Computed values

Within PBEsol, the (0001) face of hexagonal TiGe$_{2}$ (space group P6$_{2}$22, no. 180) (t$_{film}$ = 11.3 Å) is found to have a surface energy per unit area of 1.71 J/m^2.
Within r²SCAN+D3(BJ), the (110) surface of ScNbO4 (space group C2/m) (11.1 Å film) is found to have a surface energy per unit area of 0.93 J/m^2.
Within r²SCAN, the (10-10) surface of layered LiMoO2 (space group R-3m) (8.0 Å film) is found to have a surface energy per unit area of 1.68 J/m^2.
The (010) surface of InAlSe2 (space group Cc) (8.7 Å film) was studied in HISS (remark: doubtful: it includes the strain energy of another functional's geometry), where its surface energy per unit area equals 0.07 J/m^2.
Within r²SCAN, the (1 0 0) face of tetragonal ZrCoGe (space group P4/nmm, no. 129) (t$_{film}$ = 3.8 Å) is found to have a surface energy per unit area of 2.13 J/m^2.
Within PBEsol, the (100) surface of SrSnS2 (space group Pmn21) (10.4 Å film) is found to have a surface energy per unit area of 0.66 J/m^2.
The (0 0 1) face of orthorhombic YIrSn (space group Pnma, no. 62) (t$_{film}$ = 15.9 Å) was studied in HSE06 (remark: doubtful: it includes the strain energy of another functional's geometry), where its surface energy per unit area equals 1.50 J/m^2.
Within PET-OMAD-S (machine-learned potential), the (1 1 0) face of tetragonal Pt$_{4}$Pd$_{4}$Zn (space group I4/mmm, no. 139) (t$_{film}$ = 11.6 Å) is found to have a surface energy per unit area of 1.82 J/m^2.
The (1 1 0) face of tetragonal V$_{2}$CoPd (space group P4/mmm, no. 123) (t$_{film}$ = 7.4 Å) was studied in HSE12s (remark: doubtful: it includes the strain energy of another functional's geometry), where its surface energy per unit area equals 2.37 J/m^2.
The (0 0 1) face of tetragonal SrZnF$_{4}$ (space group I4$_{1}$/a, no. 88) (t$_{film}$ = 5.8 Å) was studied in MACE-MPA-0 (machine-learned potential), where its surface energy per unit area equals 0.43 J/m^2.
Within r²SCAN, the (11$\bar{2}$0) face of trigonal Zr$_{2}$Ni$_{3}$CuGa$_{2}$ (space group P3m1, no. 156) (t$_{film}$ = 8.2 Å) is found to have a surface energy per unit area of 2.04 J/m^2.
The (11$\bar{2}$0) face of rhombohedral Ba$_{2}$SeTe (space group R$\bar{3}$m, no. 166) (t$_{film}$ = 19.0 Å) was studied in SevenNet-l3i5 (machine-learned potential), where its surface energy per unit area equals 0.47 J/m^2.
The (101) surface of Ti5Sb3 (space group I4/mcm) (9.6 Å film) was studied in r²SCAN, where its surface energy per unit area equals 0.95 J/m^2.
The (10$\bar{1}$0) face of hexagonal SrAgIn (space group P$\bar{6}$2m, no. 189) (t$_{film}$ = 6.7 Å) was studied in r²SCAN+SOC (remark: doubtful: it includes the strain energy of another functional's geometry), where its surface energy per unit area equals 0.72 J/m^2.
The (10$\bar{1}$1) face of rhombohedral PtPd$_{3}$Cu$_{3}$ (space group R$\bar{3}$, no. 148) (t$_{film}$ = 11.0 Å) was studied in SevenNet-l3i5 (machine-learned potential), where its surface energy per unit area equals 1.46 J/m^2.
Within OFR2, the (1 1 0) face of tetragonal MgZrZn$_{2}$ (space group P4/mmm, no. 123) (t$_{film}$ = 10.9 Å) (remark: doubtful: it includes the strain energy of another functional's geometry) is found to have a surface energy per unit area of 1.33 J/m^2.
Within HSE06, the (112̄0) surface plane of rhombohedral BeHgZn₂S₄ (space group #160) (3.8 Å thick film) is found to have a surface energy per unit area of 0.21 J/m^2.
The (10$\bar{1}$0) face of hexagonal Ta$_{2}$Ni$_{3}$Zn (space group P6$_{3}$/mmc, no. 194) (t$_{film}$ = 4.2 Å) was studied in PBEsol, where its surface energy per unit area equals 2.80 J/m^2.
Within r²SCAN, the (11$\bar{2}$0) face of rhombohedral ZnSe (space group R3m, no. 160) (t$_{film}$ = 4.0 Å) is found to have a surface energy per unit area of 0.33 J/m^2. When ZnSe (F-43m) is measured, the surface energy is 0.6 J/m² ((110) face, fracture energy, fracture experiments).
The (1 0 1) face of tetragonal Mn$_{5}$Fe$_{2}$Ni$_{3}$ (space group P4/mmm, no. 123) (t$_{film}$ = 11.2 Å) was studied in PET-OMat-S (machine-learned potential), where its surface energy per unit area equals 2.20 J/m^2.
The (1 0 0) face of monoclinic RhAsP (space group P2$_{1}$, no. 4) (t$_{film}$ = 16.2 Å) was studied in rSCAN (remark: doubtful: it includes the strain energy of another functional's geometry), where its surface energy per unit area equals 1.09 J/m^2.
Within r²SCAN+SOC, the (010) surface of Sc6Au5Ag (space group Cmmm) (14.3 Å film) (remark: doubtful: it includes the strain energy of another functional's geometry) is found to have a surface energy per unit area of 1.22 J/m^2.
The (1 0 0) face of tetragonal ScZr$_{2}$Ni$_{2}$ (space group P4/mbm, no. 127) (t$_{film}$ = 7.3 Å) was studied in r²SCAN, where its surface energy per unit area equals 1.81 J/m^2.
The (1 1 0) face of monoclinic ZrTaC (space group C2/m, no. 12) (t$_{film}$ = 6.1 Å) was studied in r²SCAN, where its surface energy per unit area equals 2.87 J/m^2.